ZrVO3 in R3c by r2SCAN+U → bulk modulus 174 GPa
Ga2Sr3O6 in R3, #146 by r2SCAN → formation energy -2.63 eV/atom